Compound & Symmetry & Functional & Near-Fermi-level density of states (DOS, window half-width ≈ 0.4 eV) [states/eV per atom] & Spin polarization ratio near the Fermi energy [%] & Highest spin moment of any atom [μB] \\
\hline
Fe7Co5Ni2 & P4/mmm, #123 & PBEsol & 1.026 & -70.71 & 2.766 \\